La2Ir2Cu (C2/m, No. 12) by hybrid DFT (HSE06) => density of states within about 0.4 eV of the Fermi energy 0.454 states/eV per atom
VW4Si3 (I4/mcm), (100) surface, 9.6 Å film by DFT (r2SCAN) => mean distance to the closest neighbouring atom 2.486 Å, slab thickness d between the centres of the outermost atoms 8.756 Å, minimum nearest-neighbour distance 2.410 Å
SrZnSn2 (P21/m) by WC => density of states within about 0.2 eV of the Fermi energy 0.244 states/eV per atom, Hill shear modulus 23.64 GPa, Hill-averaged Young's modulus 60.72 GPa, Poisson's ratio (Hill) 0.284, polycrystalline longitudinal sound velocity 3.607 km s⁻¹, transverse elastic wave velocity in the polycrystal 1.980 km s⁻¹
Y2Ir3Ga (R-3m), Al substituting for Ga, 1 in 4 by DFT (r2SCAN) => density of states within about 0.4 eV of the Fermi energy 0.583 states/eV per atom
CoPt8 (I4/mmm), (100) surface, 12.4 Å film by vdW-DF2 => net spin moment 0.41 Bohr magnetons per atom
karrooite (magnesium dititanate), Ru-on-Ti substitution, 1-in-12 replacement by DFT (r2SCAN) (remark: doubtful: two programs disagree under PBEsol) => largest local magnetic moment (spin contribution) 1.208 μB
SnW2MoS8 (Pmm2, No. 25) by r2SCAN+D3(BJ) => density of states within about 0.4 eV of the Fermi energy 0.187 states/eV per atom
SnGe2STe2 (P3m1, No. 156), Al-on-Ge substitution (next to 3 S and 3 Te), 1-in-8 replacement by LAK (remark: doubtful: it includes the strain energy of another functional's geometry) => substitutional energy 0.10 eV
NbPd7 (I4/mmm, No. 139), (100) surface, 7.8 Å thick film by vdW-DF3-opt1 => workfunction 5.11 eV
TiVMoCo (P4mm, No. 99), Al-on-Co substitution, 1-in-8 replacement by PET-OMat-S (machine-learned potential) => substitutional energy -0.15 eV
Bi2In2Ga2Se9 (C2/m, No. 12) by r2SCAN+D4 (remark: doubtful: the cell's symmetry or starting geometry may have kept it from a lower structure) => calculated Eg 0.35 eV
Nb2W5 (R-3m, No. 166), (0001) surface, 19.3 Å thick film by DFT-PBEsol => surface energy 3.74 J m⁻²
ordered Ba0.5Sr0.5TlI3 (R3, No. 146), neutral Sr on the Tl site (site 2 of 2), 30 atoms/cell by r2SCAN+D3(BJ)-ATM => total magnetization of the cell 1 μB, largest local magnetic moment (spin contribution) 0.357 μB
Cu3Au-type PtCu3, Lu-on-Pt substitution, 1-in-8 replacement by hybrid DFT (HSE06) => substitutional energy 0.50 eV
ordered ZnS0.2Se0.8 (I-4, No. 82) by DFT (r2SCAN) => Hill shear modulus 31.88 GPa, Hill-averaged Young's modulus 82.77 GPa, elastic stiffness constant C11 103.4 GPa, elastic stiffness constant C12 46.42 GPa, elastic stiffness constant C13 55.19 GPa, elastic stiffness constant C33 94.53 GPa
BeCu (Pm-3m), (110) surface, 15.1 Å film by hybrid DFT (HSE06) (remark: doubtful: it includes the strain energy of another functional's geometry) => surface energy 1.82 J m⁻²